Calculated properties

Crystal; Case; Theory; Remark; Energy of the heaped or upright form less the flat-lying form [eV]
a 5-atom Cu cluster on Cu(111); unreacted with the surface; r2SCAN+rVV10; this method missed its lab check; 0.59
Cu_5 cluster on the clean Ti-terminated TiN(111) surface; without surface reaction; RPBE; "the same calculation in r2SCAN+rVV10 missed its lab check; a larger cell may hold a lower, longer shape; the program warned about an electronic state; the slab's magnetism may be an artefact"; 1.04
a 3-atom Ir cluster on bare α-MoO3(010); unreacted with the surface; GGA-PBEsol; the same calculation in r2SCAN+rVV10 missed its lab check; 1.12
Ag3 cluster adsorbed on the bare theta-TaN(0001) surface with Ta termination; without surface reaction; RPBE; "the same calculation in r2SCAN+rVV10 missed its lab check; the heaped form may be barely stable, or a saddle"; 1.25